{"formula": "amorphous Si3N4 with 4.3 NH2 and 4.3 NH per nm² versus amorphous SiO2 with 4.1 OH per nm²", "case": "initial uptake of (ethylcyclopentadienyl)(pyrrolyl)ruthenium with no inhibitor, precursor at 10 Pa", "xc": "transition-state theory on r2SCAN+rVV10 (no better than guessing on published processes)", "remark": "this method missed its lab check on sticking probabilities; first steps on ideal surfaces, not a film's selectivity; one patch of a glass that a learned potential made; the slab has a lower form; this approach missed its lab check on selectivity; uptake on SiO2 is rough", "log10 of the uptake rate on Si3N4 over that on SiO2 (250 °C)": -9.1, "log10 of the uptake rate on Si3N4 over that on SiO2 (350 °C)": -7.6}